Computed values

[r2SCAN] CaIr(BO3)2 (R-3, rhombohedral), at 600 K: lattice contribution to the thermal conductivity = 5.7 W m-1 K-1, isotopically pure κph = 5.8 W m-1 K-1, polycrystalline lattice thermal conductivity (100 nm grain size) = 4.4 W m-1 K-1, lattice thermal diffusivity = 1.7 mm²/s, isochoric volumetric heat capacity = 3.32 MJ/(m³ K), specific-heat-weighted anharmonic phonon linewidth in percent of frequency = 2.6
[r2SCAN] Eu2BN2Br (R-3m), at 300 K: lattice contribution to the thermal conductivity = 4.7 W m-1 K-1, isotopically pure κph = 4.8 W m-1 K-1, polycrystalline lattice thermal conductivity (100 nm grain size) = 3.6 W m-1 K-1, lattice thermal diffusivity = 2.9 mm²/s, isochoric volumetric heat capacity = 1.61 MJ/(m³ K), specific-heat-weighted anharmonic phonon linewidth in percent of frequency = 1.8
[r²SCAN+rVV10] Ba2CaIn2As4 (C2/m), at 600 K: lattice contribution to the thermal conductivity = 0.82 W m-1 K-1, isotopically pure κph = 0.82 W m-1 K-1, polycrystalline lattice thermal conductivity (100 nm grain size) = 0.69 W m-1 K-1, lattice thermal diffusivity = 0.57 mm²/s, isochoric volumetric heat capacity = 1.43 MJ/(m³ K), specific-heat-weighted anharmonic phonon linewidth in percent of frequency = 6.2
[r²SCAN+U] BiNi2BP2O10 (P21/m, monoclinic), at 600 K: lattice contribution to the thermal conductivity = 1.9 W m-1 K-1, isotopically pure κph = 1.9 W m-1 K-1, polycrystalline lattice thermal conductivity (100 nm grain size) = 1.6 W m-1 K-1, lattice thermal diffusivity = 0.57 mm²/s, isochoric volumetric heat capacity = 3.32 MJ/(m³ K), specific-heat-weighted anharmonic phonon linewidth in percent of frequency = 4.6
[r2SCAN] LiBa2ReN4 (P21/m, monoclinic), at 600 K: lattice thermal conductivity (κl) along [100] = 1.3 W m-1 K-1, lattice thermal conductivity along [010] = 2.2 W m-1 K-1, κL,c = 1.2 W m-1 K-1
[r2SCAN] Ca2ZrSnO6 (R3, rhombohedral), at 300 K: lattice contribution to the thermal conductivity = 7.7 W m-1 K-1, isotopically pure κph = 7.7 W m-1 K-1, polycrystalline lattice thermal conductivity (100 nm grain size) = 4.9 W m-1 K-1, lattice thermal diffusivity = 3.0 mm²/s, isochoric volumetric heat capacity = 2.54 MJ/(m³ K), specific-heat-weighted anharmonic phonon linewidth in percent of frequency = 2.1
[r2SCAN] CaCuO2 (Cmcm), at 300 K: lattice contribution to the thermal conductivity = 7.4 W m-1 K-1, isotopically pure κph = 7.5 W m-1 K-1, polycrystalline lattice thermal conductivity (100 nm grain size) = 5.4 W m-1 K-1, lattice thermal diffusivity = 2.7 mm²/s, isochoric volumetric heat capacity = 2.73 MJ/(m³ K), specific-heat-weighted anharmonic phonon linewidth in percent of frequency = 2.9
[r2SCAN] Sr2Cu2US5 (C2/m, monoclinic), at 300 K: lattice thermal conductivity (κl) along [100] = 1.4 W m-1 K-1, lattice thermal conductivity along [010] = 2.8 W m-1 K-1, κL,c = 1.5 W m-1 K-1
[r2SCAN] KH2PO3S (Cm), at 300 K: lattice thermal conductivity (κl) along [100] = 1.4 W m-1 K-1, lattice thermal conductivity along [010] = 1.8 W m-1 K-1, κL,c = 0.94 W m-1 K-1
[r2SCAN] monoclinic zinc diarsenide, at 600 K: lattice thermal conductivity (κl) along [100] = 4.5 W m-1 K-1, lattice thermal conductivity along [010] = 4.3 W m-1 K-1, κL,c = 5.8 W m-1 K-1
[r2SCAN] olivine-type Mn2SiSe4, at 300 K: lattice thermal conductivity (κl) along [100] = 1.3 W m-1 K-1, lattice thermal conductivity along [010] = 1.7 W m-1 K-1, κL,c = 2.5 W m-1 K-1
[r2SCAN] Sr3InRhO6 (R-3c, rhombohedral), at 300 K: lattice thermal conductivity (κl) along [100] = 4.5 W m-1 K-1, lattice thermal conductivity along [010] = 4.5 W m-1 K-1, κL,c = 7.8 W m-1 K-1
[r2SCAN] Cu4TiSe4 (I-42m, tetragonal), at 300 K: lattice contribution to the thermal conductivity = 3.3 W m-1 K-1, isotopically pure κph = 3.3 W m-1 K-1, polycrystalline lattice thermal conductivity (100 nm grain size) = 1.6 W m-1 K-1, lattice thermal diffusivity = 1.7 mm²/s, isochoric volumetric heat capacity = 1.98 MJ/(m³ K), specific-heat-weighted anharmonic phonon linewidth in percent of frequency = 3.3
[r2SCAN] MgBeSe2 (Cm), at 600 K: lattice thermal conductivity (κl) along [100] = 7.4 W m-1 K-1, lattice thermal conductivity along [010] = 9.3 W m-1 K-1, κL,c = 7.5 W m-1 K-1
[r2SCAN] GeNb2O6 (R3m, rhombohedral), at 300 K: lattice thermal conductivity (κl) along [100] = 2.1 W m-1 K-1, lattice thermal conductivity along [010] = 2.1 W m-1 K-1, κL,c = 1.9 W m-1 K-1
[r²SCAN+U] kutnahorite (CaMn(CO3)2), at 300 K: lattice contribution to the thermal conductivity = 4.7 W m-1 K-1, isotopically pure κph = 4.7 W m-1 K-1, polycrystalline lattice thermal conductivity (100 nm grain size) = 3.7 W m-1 K-1, lattice thermal diffusivity = 2.0 mm²/s, isochoric volumetric heat capacity = 2.34 MJ/(m³ K), specific-heat-weighted anharmonic phonon linewidth in percent of frequency = 2.5
[r²SCAN+rVV10] Ba2GeSe4 (Ama2, orthorhombic), at 300 K: lattice thermal conductivity (κl) along [100] = 0.54 W m-1 K-1, lattice thermal conductivity along [010] = 0.50 W m-1 K-1, κL,c = 0.56 W m-1 K-1
[r²SCAN+U] MgV(CO3)2 (R-3, rhombohedral), at 600 K: lattice contribution to the thermal conductivity = 8.0 W m-1 K-1, isotopically pure κph = 8.0 W m-1 K-1, polycrystalline lattice thermal conductivity (100 nm grain size) = 6.7 W m-1 K-1, lattice thermal diffusivity = 2.2 mm²/s, isochoric volumetric heat capacity = 3.55 MJ/(m³ K), specific-heat-weighted anharmonic phonon linewidth in percent of frequency = 2.2
[r2SCAN] Sr3Al3N5 (P-1, triclinic), at 600 K: lattice contribution to the thermal conductivity = 2.9 W m-1 K-1, isotopically pure κph = 2.9 W m-1 K-1, polycrystalline lattice thermal conductivity (100 nm grain size) = 2.2 W m-1 K-1, lattice thermal diffusivity = 1.1 mm²/s, isochoric volumetric heat capacity = 2.60 MJ/(m³ K), specific-heat-weighted anharmonic phonon linewidth in percent of frequency = 2.9
[r2SCAN] PbAlIO6 (P312, trigonal), at 600 K: lattice contribution to the thermal conductivity = 2.8 W m-1 K-1, isotopically pure κph = 2.8 W m-1 K-1, polycrystalline lattice thermal conductivity (100 nm grain size) = 2.4 W m-1 K-1, lattice thermal diffusivity = 0.99 mm²/s, isochoric volumetric heat capacity = 2.80 MJ/(m³ K), specific-heat-weighted anharmonic phonon linewidth in percent of frequency = 2.8
[r2SCAN] ytterbium orthoaluminate perovskite, at 300 K: lattice contribution to the thermal conductivity = 10 W m-1 K-1, isotopically pure κph = 10 W m-1 K-1, polycrystalline lattice thermal conductivity (100 nm grain size) = 5.9 W m-1 K-1, lattice thermal diffusivity = 3.4 mm²/s, isochoric volumetric heat capacity = 3.03 MJ/(m³ K), specific-heat-weighted anharmonic phonon linewidth in percent of frequency = 1.5
[r²SCAN+rVV10] GeTeSe (C2/m), at 600 K: lattice thermal conductivity along [010] = 2.5 W m-1 K-1
[r2SCAN] ilmenite-type ZnTiO3 (R-3), at 300 K: lattice thermal conductivity (κl) along [100] = 6.5 W m-1 K-1, lattice thermal conductivity along [010] = 6.5 W m-1 K-1, κL,c = 5.3 W m-1 K-1
[r2SCAN] Mg2CdO3 (Cc, monoclinic), at 300 K: lattice thermal conductivity (κl) along [100] = 18 W m-1 K-1, lattice thermal conductivity along [010] = 14 W m-1 K-1, κL,c = 18 W m-1 K-1
[r2SCAN] LaPS (Pnma, orthorhombic), at 300 K: lattice thermal conductivity (κl) along [100] = 5.0 W m-1 K-1, lattice thermal conductivity along [010] = 7.4 W m-1 K-1, κL,c = 2.9 W m-1 K-1
[r2SCAN] Sr2GdRuO6 (P21/c), at 600 K: lattice thermal conductivity (κl) along [100] = 1.6 W m-1 K-1, lattice thermal conductivity along [010] = 1.7 W m-1 K-1, κL,c = 1.7 W m-1 K-1
[r2SCAN] langasite-type SNGS, at 300 K: lattice thermal conductivity (κl) along [100] = 1.6 W m-1 K-1, lattice thermal conductivity along [010] = 1.6 W m-1 K-1, κL,c = 2.4 W m-1 K-1
[r2SCAN] BaSr2In6O12 (P-6), at 300 K: lattice thermal conductivity (κl) along [100] = 3.4 W m-1 K-1, lattice thermal conductivity along [010] = 3.4 W m-1 K-1, κL,c = 7.7 W m-1 K-1
[r²SCAN+U] ZrVSi2O7 (C2), at 600 K: lattice thermal conductivity (κl) along [100] = 3.8 W m-1 K-1, lattice thermal conductivity along [010] = 3.4 W m-1 K-1, κL,c = 3.6 W m-1 K-1
[r2SCAN] Cu3VTeS3 (R3m, rhombohedral), at 300 K: lattice contribution to the thermal conductivity = 7.9 W m-1 K-1, isotopically pure κph = 8.1 W m-1 K-1, polycrystalline lattice thermal conductivity (100 nm grain size) = 3.6 W m-1 K-1, lattice thermal diffusivity = 4.4 mm²/s, isochoric volumetric heat capacity = 1.79 MJ/(m³ K), specific-heat-weighted anharmonic phonon linewidth in percent of frequency = 1.6
[r²SCAN+rVV10] W3MoTe2Se6 (P-6m2), at 300 K: lattice thermal conductivity (κl) along [100] = 44 W m-1 K-1, lattice thermal conductivity along [010] = 44 W m-1 K-1, κL,c = 1.6 W m-1 K-1
[r²SCAN+rVV10] K2ZnTe2 (Ibam, orthorhombic), at 300 K: lattice contribution to the thermal conductivity = 1.1 W m-1 K-1, isotopically pure κph = 1.1 W m-1 K-1, polycrystalline lattice thermal conductivity (100 nm grain size) = 0.83 W m-1 K-1, lattice thermal diffusivity = 0.95 mm²/s, isochoric volumetric heat capacity = 1.17 MJ/(m³ K), specific-heat-weighted anharmonic phonon linewidth in percent of frequency = 3.2